When Mg4AuIn2 (space group I4/mmm) is calculated with r²SCAN, the ρλ along the worst axis is 19.5 ×10⁻¹⁶ Ω m².
We ran r²SCAN+U+rVV10 on FeCeI₆ (space group P3̄1m) and found that its distance between the nearest iron and iodine atoms is 2.86 Å and its distance between the nearest cerium and iodine atoms is 3.01 Å.
When RuTh₂B₁₀ (space group Pbam) is calculated with r²SCAN, the DOS at EF is 0.19 per eV per atom.
We ran r²SCAN on Zn₆Au₆Ag (space group P6/mmm) and found that its Zn–Zn nearest-neighbor distance is 2.62 Å, its distance between the nearest gold and zinc atoms is 2.67 Å and its distance between the nearest silver and gold atoms is 2.99 Å.
When TiMg (space group P4/nmm) is calculated with r²SCAN, the optical dielectric constant (real part, 633 nm) is -1.0 and the imaginary part of the dielectric constant at a wavelength of 633 nm is 32.
We ran r²SCAN on Zn₂Ca (space group P6/mmm) and found that its Zn–Zn nearest-neighbor distance is 2.56 Å and its distance between the nearest calcium and zinc atoms is 3.18 Å.
When Au₃Pd₄Y₂ (space group C2/m) is calculated with r²SCAN, the principal EFG component Vzz at the Y site is -2.36 ×10²¹ V/m² and the ηQ(Y) is 0.95.
When Ag₃Sr₄Li (space group Pmm2) is calculated with r²SCAN, the 400–700 nm absorption cross section per volume of a sphere in water in the small-particle limit is 57 μm²/μm³ and the 700–1350 nm absorption cross section per volume of a sphere in water in the small-particle limit is 5.7 μm²/μm³.